Simulation summary

RPBE predicts that CdSiAs2 (space group No. 156) (keeping the PbSiAs2 lattice) has a density of states N(E) averaged over approximately E_F ± 0.2 eV of 0.313 states/eV per atom and a Fermi-surface average of v_F of 2.771 10⁵ m/s. DFT-r2SCAN gives CoMo (space group No. 221) a density of states N(E) averaged over approximately E_F ± 0.2 eV of 0.788 states/eV per atom, a Fermi-surface average of v_F of 5.030 10⁵ m/s, a near-E_F spin polarization of 17.14 % and a largest on-site spin moment of 1.781 μ_B. SCAN gives Zr2Fe (space group I4/mcm) (+1% uniaxial strain along [100]) a density of states N(E) averaged over approximately E_F ± 0.2 eV of 0.850 states/eV per atom. DFT-r2SCAN predicts that CrNiSe2 (space group No. 164) (+1.6% uniaxial deformation along [1-100]) has a density of states N(E) averaged over approximately E_F ± 0.2 eV of 0.304 states/eV per atom, a near-E_F spin polarization of 97.54 % and a largest on-site spin moment of 3.011 μ_B.